[DFT-PBEsol] iron digermanide in I4/mcm, (110) in-plane biaxial strain of +2.4%, no out-of-plane cell relaxation: density of electronic states g(E) within roughly 0.2 eV on either side of the Fermi level = 0.524 states/eV per atom, spin polarisation in the vicinity of the Fermi level = -19.25 %, maximum site-projected spin moment = 1.294 μ_B, energy difference ΔE with respect to the unstrained lattice = 16.89 meV/atom, average of the two in-plane principal stresses (tension taken as positive) = 7.606 GPa; vs experimental value: unstrained FeGe2 (I4/mcm): ordered moment 1 μB (for Fe, 4.2 K, approximate)
[DFT-PBEsol] Ba2Sb in Fm-3m: density of electronic states g(E) within roughly 0.2 eV on either side of the Fermi level = 0.908 states/eV per atom, mean carrier speed at the Fermi energy = 3.153 10⁵ m/s, G_Hill = 8.85 GPa, polycrystalline Young's modulus (Hill) = 23.92 GPa, elastic stiffness coefficient c11 = 45.24 GPa, elastic stiffness coefficient c12 = 17.58 GPa
[optPBE-vdW] Pb3Ge3Si2 in Pmm2: density of electronic states g(E) within roughly 0.2 eV on either side of the Fermi level = 0.163 states/eV per atom
[r²SCAN+SOC] Sc2HfN3 in P-3m1: density of electronic states g(E) within roughly 0.2 eV on either side of the Fermi level = 0.173 states/eV per atom
[r²SCAN-L] HfGe in P6_3/mmc, NiAs-type before relaxation: density of electronic states g(E) within roughly 0.2 eV on either side of the Fermi level = 0.332 states/eV per atom, mean carrier speed at the Fermi energy = 5.039 10⁵ m/s, relative energy E_rel (reference: Fm-3m structure) = 86.93 meV/atom
[WC] La2PdCu in Amm2: density of electronic states g(E) within roughly 0.2 eV on either side of the Fermi level = 1.015 states/eV per atom, mean carrier speed at the Fermi energy = 3.246 10⁵ m/s
[SCAN+rVV10] NbBTe in R-3m: density of electronic states g(E) within roughly 0.2 eV on either side of the Fermi level = 0.170 states/eV per atom
[r²SCAN+D3(BJ)] ScPd2ZnGa2 in P-3m1: density of electronic states g(E) within roughly 0.2 eV on either side of the Fermi level = 0.480 states/eV per atom
[DFT-HSE06] ZnNi2Ga in P4/mmm: density of electronic states g(E) within roughly 0.2 eV on either side of the Fermi level = 0.422 states/eV per atom, mean carrier speed at the Fermi energy = 5.899 10⁵ m/s, G_Hill = 58.11 GPa, polycrystalline Young's modulus (Hill) = 155.7 GPa, elastic stiffness coefficient c11 = 244.9 GPa, elastic stiffness coefficient c12 = 93.07 GPa
[DFT (LDA)] CsCl-type NiMn, +1.6% strain along [110], no Poisson relaxation: density of electronic states g(E) within roughly 0.2 eV on either side of the Fermi level = 0.788 states/eV per atom, mean carrier speed at the Fermi energy = 3.275 10⁵ m/s, spin polarisation in the vicinity of the Fermi level = -64.69 %, maximum site-projected spin moment = 3.373 μ_B, energy difference ΔE with respect to the unstrained lattice = 2.780 meV/atom, stress along the uniaxial loading direction (positive for tension) = 4.825 GPa
[DFT-r2SCAN] ordered Ba0.75Ca0.25 in Pmm2: density of electronic states g(E) within roughly 0.2 eV on either side of the Fermi level = 1.421 states/eV per atom, direction-averaged Drude plasma frequency = 1.675 eV, directionally averaged resistivity–mean free path product = 47.23 10⁻¹⁶ Ω m²
[DFT-r2SCAN] NiGaO3 in P6_3/mmc, ε_biax = +1% in the (11-20) plane: density of electronic states g(E) within roughly 0.2 eV on either side of the Fermi level = 0.174 states/eV per atom, spin polarisation in the vicinity of the Fermi level = 100 %, maximum site-projected spin moment = 0.976 μ_B, energy difference ΔE with respect to the unstrained lattice = -2.062 meV/atom, average of the two in-plane principal stresses (tension taken as positive) = -2.462 GPa
[DFT (LDA)] In2GeO in R-3m (remark: doubtful): density of electronic states g(E) within roughly 0.2 eV on either side of the Fermi level = 0.304 states/eV per atom
[rVV10] PtSeTe in P-3m1, -2.25% uniaxial strain parallel to [1-100]: density of electronic states g(E) within roughly 0.2 eV on either side of the Fermi level = 0.420 states/eV per atom, energy difference ΔE with respect to the unstrained lattice = 3.813 meV/atom, stress along the uniaxial loading direction (positive for tension) = -2.263 GPa
[DFT (LDA)] Mn2FeSn in F-43m: density of electronic states g(E) within roughly 0.2 eV on either side of the Fermi level = 1.236 states/eV per atom, mean carrier speed at the Fermi energy = 1.961 10⁵ m/s, spin polarisation in the vicinity of the Fermi level = -26.63 %, maximum site-projected spin moment = 2.933 μ_B
[DFT-PBEsol] MoZr2TiN4 in Cmmm: density of electronic states g(E) within roughly 0.2 eV on either side of the Fermi level = 0.378 states/eV per atom, G_Hill = 164.2 GPa, polycrystalline Young's modulus (Hill) = 415.1 GPa, Voigt-Reuss-Hill Poisson ratio ν_VRH = 0.264, longitudinal sound velocity vl (polycrystalline) = 8.315 km/s, transverse sound velocity vt of the polycrystalline aggregate = 4.709 km/s
[LDA (VWN)] Ti2Nb4C3 in P-3m1: density of electronic states g(E) within roughly 0.2 eV on either side of the Fermi level = 0.892 states/eV per atom
[AM05+SOC] PtNi5 in P-6m2, lattice fixed to that of CoNi5: density of electronic states g(E) within roughly 0.2 eV on either side of the Fermi level = 1.814 states/eV per atom, maximum site-projected spin moment = 0.647 μ_B, maximum absolute site-resolved orbital moment m_orb = 0.048 μ_B
[WC] RhAlCu6 in P4/mmm (remark: doubtful): density of electronic states g(E) within roughly 0.2 eV on either side of the Fermi level = 0.280 states/eV per atom
[DFT-r2SCAN] TaNi2Cu in Pmmm, lattice fixed to that of TaPt2Cu: density of electronic states g(E) within roughly 0.2 eV on either side of the Fermi level = 0.800 states/eV per atom, mean carrier speed at the Fermi energy = 3.442 10⁵ m/s
[DFT-HSE06] TiNi2B2 in I4/mmm: density of electronic states g(E) within roughly 0.2 eV on either side of the Fermi level = 0.391 states/eV per atom
[DFT-PBEsol] NaBVO4 in I-4: density of electronic states g(E) within roughly 0.2 eV on either side of the Fermi level = 0.410 states/eV per atom, spin polarisation in the vicinity of the Fermi level = 100 %, maximum site-projected spin moment = 0.777 μ_B
[DFT-r2SCAN] ZrRhPdAl in F-43m: density of electronic states g(E) within roughly 0.2 eV on either side of the Fermi level = 0.639 states/eV per atom, mean carrier speed at the Fermi energy = 4.239 10⁵ m/s, direction-averaged Drude plasma frequency = 4.309 eV, directionally averaged resistivity–mean free path product = 11.48 10⁻¹⁶ Ω m²
[WC] T′-lanthanum cuprate in I4/mmm: density of electronic states g(E) within roughly 0.2 eV on either side of the Fermi level = 0.136 states/eV per atom
[LDA+SOC] PbSi4C in Imm2: density of electronic states g(E) within roughly 0.2 eV on either side of the Fermi level = 0.291 states/eV per atom
[HISS] BaAg2AuZn in I4mm: density of electronic states g(E) within roughly 0.2 eV on either side of the Fermi level = 0.376 states/eV per atom
[MS1] Y4GaSi3 in Cm: density of electronic states g(E) within roughly 0.2 eV on either side of the Fermi level = 0.558 states/eV per atom
[WC] HfAgPtZn in I-4m2, lattice fixed to that of HfRhPtZn: density of electronic states g(E) within roughly 0.2 eV on either side of the Fermi level = 0.506 states/eV per atom, mean carrier speed at the Fermi energy = 4.062 10⁵ m/s
[DFT-HSE06] SrAl2PtPb in I4mm: density of electronic states g(E) within roughly 0.2 eV on either side of the Fermi level = 0.277 states/eV per atom, G_Hill = 34.61 GPa, polycrystalline Young's modulus (Hill) = 89.28 GPa, elastic stiffness coefficient c11 = 122.3 GPa, elastic stiffness coefficient c12 = 29.54 GPa, elastic stiffness coefficient c13 = 57.03 GPa
[optB88-vdW] PtB in I41/amd: density of electronic states g(E) within roughly 0.2 eV on either side of the Fermi level = 0.332 states/eV per atom
[DFT-HSE06] HfPbS3Te in P3m1, on the lattice of HfSnS3Te: density of electronic states g(E) within roughly 0.2 eV on either side of the Fermi level = 0.406 states/eV per atom
[HISS] YTiPdCu in F-43m: density of electronic states g(E) within roughly 0.2 eV on either side of the Fermi level = 0.495 states/eV per atom, spin polarisation in the vicinity of the Fermi level = -0.27 %, maximum site-projected spin moment = 1.652 μ_B